Simulation summary

At the r²SCAN+rVV10 level, the reaction [C5H13O2Si]* + Ru(dmbd)(CO)3 → [C5H13O2Si]Ru(dmbd)(CO)2* + CO (Ru(dmbd)(CO)3 = tricarbonyl(2,3-dimethylbutadiene)ruthenium) at a full inhibitor layer of trimethoxy(propyl)silane (bound by Si(nPr)(OMe)3 + H* → SiC5H13O2* + CH4O; 2.8 per nm²), less one molecule per cell, on amorphous SiO2 with 4.1 OH/nm² (slab cell with a surface area of 1.45 nm²) (remark: not checked against measurements; one patch of a glass that a learned potential made; the slab has a lower form) shows a ΔEr for forming the adsorbed products from the non-interacting reactants of 0.97 eV and a net reaction energy with reactants and products at infinite separation of 1.15 eV.
At the ωB97M-V//r²SCAN+rVV10 with a CCSD(T) cluster correction level, the reaction H* + H* → H2(g) (recombinative desorption) with one atom from each of two neighbouring top atoms that aren't dimerised (SiH-H and SiH-H) on H-covered Si(001)-2×1, strained by +3.0% in its plane (2.51 nm² cell) (remark: not checked against measurements) shows an energy of reaction to the separated products of 0.34 eV, a reaction energy ΔE before by-product desorption, products adsorbed of 0.31 eV and an energy of desorption of the gaseous product of 0.02 eV.
At the LAK on r²SCAN geometries level, an In atom (bonded to 5 O; 2.84 Å from the defect) at an O vacancy (charge +2; the missing O was bonded to 3 In and 1 Ga; nearest metals In at 2.0 Å, Ga at 2.2 Å, In at 2.4 Å, In at 2.8 Å and Zn at 3.5 Å) in amorphous InGaZnO4 of low density (4.75 g/cm³) (remark: such values missed their lab check, which had only other elements; a learned potential made the glass) shows a ¹¹⁵In C_Q of -116 MHz.
According to optB88-vdW//rev-vdW-DF2, CH2N* → CH2* + N* on Ru(0001) (remark: not checked against measurements) has a ΔEr (each adsorbed species calculated separately) of -0.31 eV.
According to HSE06, the H_i–V_O center in monoclinic hafnia (space group P21/c) (charge -2, spin 1/2, on the O site with 4 Hf at a mean 2.20 Å, about C1 symmetry, nucleus: O with 4 Hf at 2.06 to 2.31 Å and 1 H at 2.21 Å, 4.02 Å from the atom with the most spin) has a smallest-magnitude principal value of the ¹⁷O hyperfine tensor of -4.57 MHz, a ¹⁷O HFC principal value Aii (second largest in magnitude) of -4.63 MHz, a ¹⁷O HFC principal value Aii (greatest in magnitude) of -13.1 MHz and a core contribution to the ¹⁷O Fermi contact term of 1.41 MHz.